{"formula": "P diffusion along the [1-210] symmetric tilt boundary with a (10-11) boundary plane in hcp Ru", "xc": "r2SCAN", "remark": "this method missed its lab check", "segregation energy, E_seg, with respect to the most stable bulk site in Ru (negative for attraction) [eV]": -1.13}